Simulation summary

Task: estimate the PBE result for ZrTi3O8 (C222) (+1.5% uniaxial strain along [010], other dimensions held).
Answer: strain energy per atom 1.369 meV/atom and uniaxial stress σ (positive in tension) 2.829 GPa

Task: estimate the PET-OMat-S (machine-learned potential) result for Ti<sub>4</sub>AlC<sub>2</sub>Sn (P-6m2, No. 187) (sheared by +4.5% between the [11-20] and [0001] axes).
Answer: strain energy per atom 9.045 meV/atom and tangential stress 4.394 GPa

Task: estimate the PBE+D3(BJ) result for Mo4S3Se3Te2 (P3m1) (+0.8% biaxial strain in the (0001) plane).
Answer: strain energy per atom 1.562 meV/atom and average in-plane normal stress (+ tensile, − compressive) 1.754 GPa

Q: What does PBE give for ordered Sc<sub>0.5</sub>In<sub>0.5</sub>N (P3m1, No. 156) ((0001) plane strained biaxially by -3%, remaining dimensions unchanged)?
A: The strain energy per atom is 29.60 meV/atom and the average in-plane normal stress (+ tensile, − compressive) is -10.96 GPa.

Q: What does PBE give for paraelectric hexagonal MnYO<sub>3</sub> (P6<sub>3</sub>/mmc, No. 194) (biaxially strained by +1% in the (10-10) plane) (remark: doubtful: the cells may differ in a second way, such as a distortion that only some of them made, so their differences needn't come from the stated change)?
A: The strain energy per atom is -2.166 meV/atom and the average in-plane normal stress (+ tensile, − compressive) is 1.152 GPa.

Q: What does LDA give for In<sub>3</sub>ScO<sub>6</sub> (R3, No. 146) (uniaxial strain ∥ [11-20]: +1%)?
A: The strain energy per atom is 0.703 meV/atom and the uniaxial stress σ (positive in tension) is 2.009 GPa.

Q: What does PET-OMat-S (machine-learned potential) give for chalcopyrite GaAgSe<sub>2</sub> (uniaxial strain ∥ [100]: +1.6%)?
A: The strain energy per atom is 0.717 meV/atom and the uniaxial stress σ (positive in tension) is 0.546 GPa.

Task: estimate the PET-OMAD-S (machine-learned potential) result for ordered AlP<sub>0.25</sub>As<sub>0.5</sub>Sb<sub>0.25</sub> (Pm, No. 6) (biaxially strained by -1.5% in the (010) plane).
Answer: strain energy per atom 4.230 meV/atom and average in-plane normal stress (+ tensile, − compressive) -1.888 GPa

Task: estimate the PET-OMat-S (machine-learned potential) result for rock-salt HfN (biaxially strained by -1% in the (001) plane).
Answer: strain energy per atom 4.369 meV/atom and average in-plane normal stress (+ tensile, − compressive) -6.181 GPa

Task: estimate the GFN1-xTB (tight binding) result for In<sub>3</sub>PAs<sub>2</sub> (P3m1, No. 156) (biaxially strained by +1.5% in the (0001) plane).
Answer: strain energy per atom 3.473 meV/atom and average in-plane normal stress (+ tensile, − compressive) 1.334 GPa

Task: estimate the EAM (force field) result for Ni<sub>2</sub>PtFe (Pmmm, No. 47) (biaxially strained by +2.4% in the (001) plane).
Answer: strain energy per atom 12.40 meV/atom and average in-plane normal stress (+ tensile, − compressive) 6.983 GPa

Q: What does PET-OMat-S (machine-learned potential) give for rock-salt SnTe (Fm-3m) (+2% biaxial strain in the (001) plane, other dimensions held)?
A: The strain energy per atom is 8.429 meV/atom and the average in-plane normal stress (+ tensile, − compressive) is 1.901 GPa.

Task: estimate the r2SCAN result for Cd<sub>2</sub>Hf<sub>3</sub>Ca<sub>3</sub>C<sub>2</sub> (P-4m2, No. 115) (biaxially strained by -3% in the (001) plane) (remark: doubtful).
Answer: strain energy per atom 19.55 meV/atom

Q: What does WC give for tetragonal HfO<sub>2</sub> ((110) plane strained biaxially by +2%, remaining dimensions unchanged)?
A: The strain energy per atom is 13.23 meV/atom and the average in-plane normal stress (+ tensile, − compressive) is 9.011 GPa.

Q: What does PET-OMat-S (machine-learned potential) give for ordered Ba<sub>0.5</sub>Ca<sub>0.5</sub>NbO<sub>3</sub> (P4/mmm, No. 123) ((110) plane strained biaxially by +1.5%, remaining dimensions unchanged)?
A: The strain energy per atom is 6.883 meV/atom and the average in-plane normal stress (+ tensile, − compressive) is 5.163 GPa.

Q: What does MACE-MPA-0 (machine-learned potential) give for TaTi<sub>2</sub>CrC<sub>4</sub> (Cmmm, No. 65) (uniaxial strain ∥ [001]: +2%)?
A: The strain energy per atom is 5.373 meV/atom and the uniaxial stress σ (positive in tension) is 8.637 GPa.

Task: estimate the GFN1-xTB (tight binding) result for Ge7Sn (P3m1) (+1% biaxial strain in the (0001) plane).
Answer: strain energy per atom 1.465 meV/atom and average in-plane normal stress (+ tensile, − compressive) 0.893 GPa

Task: estimate the PBEsol result for ordered GaP<sub>0.5</sub>As<sub>0.5</sub> (P3m1, No. 156) (biaxially strained by +1.5% in the (0001) plane).
Answer: strain energy per atom 4.956 meV/atom and average in-plane normal stress (+ tensile, − compressive) 2.572 GPa

Task: estimate the PET-OMAD-S (machine-learned potential) result for Ba2SnTiO6 (Amm2) (+1.5% uniaxial strain along [001], other dimensions held).
Answer: strain energy per atom 2.018 meV/atom and uniaxial stress σ (positive in tension) 3.127 GPa

Task: estimate the PBEsol result for Ag<sub>6</sub>GeCrS<sub>8</sub> (Pm, No. 6) (biaxially strained by +1% in the (010) plane).
Answer: strain energy per atom 1.011 meV/atom and average in-plane normal stress (+ tensile, − compressive) 0.774 GPa

Task: estimate the PBEsol result for In<sub>4</sub>AuAg<sub>3</sub>N<sub>4</sub>I<sub>4</sub> (C2, No. 5) (uniaxial strain ∥ [010]: -1.2%).
Answer: strain energy per atom 0.475 meV/atom and uniaxial stress σ (positive in tension) -0.547 GPa

Q: What does PET-OMAD-S (machine-learned potential) give for InSc<sub>2</sub>YN<sub>4</sub> (Cm, No. 8) (uniaxial strain ∥ [100]: +0.5%)?
A: The strain energy per atom is 0.282 meV/atom and the uniaxial stress σ (positive in tension) is 1.467 GPa.

Task: estimate the PET-OMat-S (machine-learned potential) result for Li4PCl (R-3m) (-1.5% biaxial strain in the (0001) plane).
Answer: strain energy per atom 2.135 meV/atom and average in-plane normal stress (+ tensile, − compressive) -1.283 GPa

Task: estimate the PBEsol result for pyrochlore Ta<sub>2</sub>Cd<sub>2</sub>O<sub>7</sub> (uniaxial strain ∥ [110]: +2%).
Answer: strain energy per atom 3.303 meV/atom and uniaxial stress σ (positive in tension) 4.339 GPa

Q: What does PET-OMAD-S (machine-learned potential) give for SnSi<sub>5</sub>C<sub>6</sub> (Cm, No. 8) (biaxially strained by +2.4% in the (001) plane)?
A: The strain energy per atom is 14.71 meV/atom and the average in-plane normal stress (+ tensile, − compressive) is 8.488 GPa.

Task: estimate the PBEsol result for SnSiGe2 (I-42d) (+1.5% biaxial strain in the (001) plane).
Answer: strain energy per atom 3.612 meV/atom and average in-plane normal stress (+ tensile, − compressive) 1.625 GPa

Q: What does PET-MAD-S 1.6 (machine-learned potential) give for InTlMg<sub>10</sub> (C2, No. 5) ((001) plane strained biaxially by -3.6%, remaining dimensions unchanged)?
A: The strain energy per atom is 18.01 meV/atom and the average in-plane normal stress (+ tensile, − compressive) is -3.779 GPa.

Q: What does PET-MAD-S 1.6 (machine-learned potential) give for CdZnSSe (P3m1) (-1.2% uniaxial strain along [0001])?
A: The strain energy per atom is 0.923 meV/atom and the uniaxial stress σ (positive in tension) is -1.008 GPa.

Q: What does MACE-MPA-0 (machine-learned potential) give for Nb<sub>2</sub>MgO<sub>6</sub> (P-42<sub>1</sub>m, No. 113) (under uniaxial strain of +2.25% in the [110] direction, other dimensions fixed)?
A: The strain energy per atom is 5.922 meV/atom and the uniaxial stress σ (positive in tension) is 6.788 GPa.

Task: estimate the PBE result for hcp Cu (biaxially strained by +2.4% in the (11-20) plane) (remark: doubtful).
Answer: strain energy per atom 9.100 meV/atom

Q: What does PBE+D3(BJ) give for ordered W<sub>0.25</sub>Mo<sub>0.75</sub>SSe (P3m1, No. 156) (sheared by +3.6% between the [11-20] and [1-100] axes)?
A: The strain energy per atom is 6.211 meV/atom and the tangential stress is 2.990 GPa.

Q: What does PET-OMAD-S (machine-learned potential) give for ZrAlCN (P4/mmm, No. 123) (biaxially strained by +1.5% in the (001) plane)?
A: The strain energy per atom is 8.001 meV/atom and the average in-plane normal stress (+ tensile, − compressive) is 7.350 GPa.